Calculated properties

According to DFT-PBEsol, CoFe (space group Pm-3m) ([110] tensile deformation with full transverse and shear relaxation) (remark: past the first instability in PBEsol) has a length of the most stretched Co–Fe bond at 15% tensile strain of 2.630 Å, a length of the most stretched Co–Fe bond at 17.5% tensile strain of 2.667 Å, a length of the most stretched Co–Fe bond at 20% tensile strain of 2.703 Å, a length of the most stretched Co–Fe bond at 22.5% tensile strain of 2.743 Å, a length of the most stretched Co–Fe bond at 25% tensile strain of 2.782 Å and a length of the most stretched Co–Fe bond at 27.5% tensile strain of 2.816 Å.